{"compound": "AlMg5", "space_group": "#1", "method": "r2SCAN", "reflectance (450 nm) [%]": 90, "reflectance (550 nm) [%]": 89, "reflectance (633 nm) [%]": 89, "reflectance (650 nm) [%]": 89}
{"compound": "CaLa3In12", "space_group": "P4/mmm", "method": "r2SCAN", "reflectance (450 nm) [%]": 71, "reflectance (550 nm) [%]": 77, "reflectance (633 nm) [%]": 77, "reflectance (650 nm) [%]": 77}
{"compound": "InNiTi4N2", "space_group": "#187", "method": "r2SCAN", "reflectance (450 nm) [%]": 53, "reflectance (550 nm) [%]": 53, "reflectance (633 nm) [%]": 52, "reflectance (650 nm) [%]": 53}
{"compound": "Zr5Sc", "space_group": "#65", "method": "r2SCAN", "reflectance (450 nm) [%]": 51, "reflectance (550 nm) [%]": 54, "reflectance (633 nm) [%]": 59, "reflectance (650 nm) [%]": 60}
{"compound": "Hf2NbZn2", "space_group": "C2/m", "method": "r2SCAN", "reflectance (450 nm) [%]": 50, "reflectance (550 nm) [%]": 53, "reflectance (633 nm) [%]": 57, "reflectance (650 nm) [%]": 57}
{"compound": "Ga6AuSr", "space_group": "#123", "method": "r2SCAN", "reflectance (450 nm) [%]": 59, "reflectance (550 nm) [%]": 56, "reflectance (633 nm) [%]": 54, "reflectance (650 nm) [%]": 54}
{"compound": "ZnBi2Ba3O9", "space_group": "#164", "method": "r2SCAN", "reflectance (450 nm) [%]": 16, "reflectance (550 nm) [%]": 16, "reflectance (633 nm) [%]": 16, "reflectance (650 nm) [%]": 16}
{"compound": "ScYAs2", "space_group": "#123", "method": "r2SCAN", "reflectance (450 nm) [%]": 39, "reflectance (550 nm) [%]": 40, "reflectance (633 nm) [%]": 41, "reflectance (650 nm) [%]": 41}